Computed values

Formula	Symmetry	Case	Theory	Remark	Result
tetragonal CuSrAs	I4₁md	silver incorporated on the strontium sublattice, 1 out of 10	r2SCAN	-	ΔE_sub 3.40 eV
cubic GaFeMnMo	F4̄3m	tin incorporated on the gallium sublattice, 1 out of 8	LDA	doubtful: it includes the strain energy of another functional's geometry	ΔE_sub 1.11 eV
tetragonal RuPd₃La₂Ge₄	P4̄m2	neutral missing lanthanum atom, 30-atom supercell, referenced to the pure elements	HSE06	doubtful: it includes the strain energy of another functional's geometry	defect formation enthalpy ΔHf 4.68 eV
CsCl-type CoSi	Pm-3m	Pd substituting for Co, 1 in 16	PBEsol	-	ΔE_sub 1.12 eV
monoclinic W₂FeLiO₈	C2/c	neutral missing oxygen atom (site 3 of 4), 48-atom host supercell	PBE0-1/3	not the ground state	computed HOMO-LUMO gap 2.388 eV; net spin magnetic moment per cell 18 μ_B; largest single-site spin moment (m_max) 4.255 μ_B
Y2In3Al3N8	P-4	neutral Y vacancy (site 2 of 2), 32-atom cell	LAK	-	computed maximum bandgap in the neighbourhood of the Fermi energy 0.424 eV; computed HOMO-LUMO gap 0.156 eV
orthorhombic CuPd₂Ca₂	Immm	neutral missing calcium atom, 30-atom host supercell	r2SCAN	-	avg. 1NN radial relaxation around the defect (+ outward, − inward) -0.023 Å; largest displacement of a host atom 0.242 Å
NiAs-type TiSe	-	lead incorporated on the titanium sublattice, 1 out of 18	HSE06	doubtful: the k-mesh, or the interpolation on it, may be too coarse	density of states within about 0.4 eV of the Fermi energy 0.470 states/eV per atom
orthorhombic AgTeCl₃F₃	Fmm2	-	PBEsol+D3(BJ)	doubtful: it includes the strain energy of another functional's geometry	mixing enthalpy with respect to Fm3̄m AgTeF₆ and Fm3̄m AgTeCl₆ 3.726 meV/atom
hexagonal NbTiCN	P6̄m2	phosphorus incorporated on the carbon sublattice (next to 5 Nb), P doping level: 8.33%	HISS	-	density of states within about 0.4 eV of the Fermi energy 0.381 states/eV per atom
orthorhombic PdRb₂F₃Br (110) surface	Amm2	9.0-Å-thick slab	PBEsol	doubtful: the cells may differ in a second way, such as a distortion that only some of them made, so their differences needn't come from the stated change	conduction band minimum below the vacuum level 3.42 eV
monoclinic GaAg₅Ba₆	C2/m	neutral missing silver atom (site 3 of 3), 24-atom host supercell	r2SCAN+SOC	-	density of states within about 0.4 eV of the Fermi energy 0.790 states/eV per atom